{"compound": "the reaction Ru(CH3C(CH)CHC(CH2)CH3)(dmpd)* → Ru(dmpd)* + CH3C(CH)CHC(CH2)CH3* on Ru(10-15)", "system": "dmpd: 2,4-dimethylpentadienyl", "method": "rev-vdW-DF2", "remark": "the barrier may be far too high, as the path may not begin at the reactant's lowest pose", "d_TS(Ru-C), breaking bond [Å]": 3.05, "magnitude of the imaginary vibrational wavenumber at the saddle point, slab kept rigid [cm⁻¹]": 56, "net charge on the adsorbate at the saddle point (Bader partitioning) [e]": -0.87, "ZPVE correction to the forward barrier height [eV]": -0.03}